Task: estimate the PBE result for Al₃InO₆ (#146) (remark: doubtful: it includes the strain energy of another functional's geometry).
Answer: formation energy per atom -2.54 eV atom⁻¹

Q: What does LDA give for WSiO4 (F-43m) (remark: doubtful: it includes the strain energy of another functional's geometry)?
A: The formation energy per atom is -1.98 eV atom⁻¹.

Q: What does PBE give for NiSi₃Tm₂ (#191)?
A: The formation energy per atom is -0.82 eV atom⁻¹.

Q: What does LDA give for MgO₄Sn₃ (#99) (remark: doubtful: it includes the strain energy of another functional's geometry)?
A: The formation energy per atom is -1.58 eV atom⁻¹.

Task: estimate the PBE+U result for MnO₄PbPt (#55).
Answer: formation energy per atom -1.39 eV atom⁻¹

Q: What does PBE give for PdSe (#216)?
A: The formation energy per atom is -0.11 eV atom⁻¹.

Task: estimate the r²SCAN result for ZrSiC2 (P63mc).
Answer: formation energy per atom -0.10 eV atom⁻¹

Task: estimate the PBE result for CoMnNb (#38).
Answer: formation energy per atom -0.17 eV atom⁻¹

Task: estimate the LDA result for Se₈TiZr₃ (#25).
Answer: formation energy per atom -1.03 eV atom⁻¹

Task: estimate the TPSS result for AlB₃N₃P (#25) (remark: doubtful: it includes the strain energy of another functional's geometry).
Answer: formation energy per atom -0.53 eV atom⁻¹

Task: estimate the MACE-MPA-0 (machine-learned potential) result for WNi4 (I4/m).
Answer: formation energy per atom -0.11 eV atom⁻¹

Q: What does LDA give for SnWS2Se2 (P2/m)?
A: The formation energy per atom is -0.50 eV atom⁻¹.